Calculated properties

1. tetragonal BiOI in P4/nmm: r2SCAN+D3 mass density 7.91 g/cm^3, ΔE vs. competing phases -39 meV atom⁻¹ [expt.: density = 7.92 g/cm³]
2. Er$_5$Si$_2$Sb$_2$ in Cmce: DFT-LDA volume 23.3 Å³/atom
3. Zr$_3$TiS$_6$ in C2/m: r2SCAN meta-GGA formation energy from the elements -1.79 eV atom⁻¹
4. PtBr$_4$ in I4$_1$/a: r2SCAN+rVV10 net magnetic moment μ 0.00 μ_B/atom
5. alpha-LiFeO2-type LiInO$_2$: DFT (PBE) net magnetic moment μ 0.00 μ_B/atom
6. Mn$_2$V$_3$O$_8$ in C2/m: r2SCAN+U formation energy from the elements -2.35 eV atom⁻¹
7. CrHfF$_6$ in I4/mmm: r2SCAN+rVV10 net magnetic moment μ 0.00 μ_B/atom
8. Rb2KFeF5 in P4/nmm: r2SCAN+U theoretical bandgap energy 2.70 eV